Simulation summary

Within r2SCAN on r2SCAN+rVV10 geometries, a surface Hf atom (bonded to 3 O and 3 F; 2.7 Å below the adsorbate-free surface's top heavy atom) beside intact adsorbed H2O2 on amorphous HfO$_2$ surface at a coverage of 6.7 F atoms per nm² (coverage 0.84 per nm²) (remark: one small patch, and a learned potential made the glass; the surface is metastable, as it has a lower form; a bond of the surface opens) is found to have an atoms-in-molecules (AIM) charge on Hf in the ground state of 2.67 e and a Bader charge of Hf with the core hole (hole charge included) of 2.83 e.